trigonal Fe₅Co₇ (space group P3m1, trigonal), manganese replacing cobalt (Mn_Co) (site 7 of 7), doped with 4.76% manganese | BEEF-vdW | electronic density of states near the Fermi level (within about 0.4 eV): 1.208 states/eV per atom | degree of spin polarisation around E_F: -55.29 % | total spin magnetic moment of the cell: 74 μ_B | maximum atom-resolved spin moment: 3.101 μ_B
L12 TaCo₃ | HSE03 | electronic density of states near the Fermi level (within about 0.4 eV): 0.439 states/eV per atom